Simulation summary

crystal & space group & theory & calculated band gap [eV] \\
\hline
triclinic C$_{20}$H$_{18}$I$_{2}$N$_{2}$O$_{6}$Pd & P-1 & HSE06 hybrid DFT & 2.93 \\
CeY2Pb7 & Cmmm & r2SCAN meta-GGA & 0.00 \\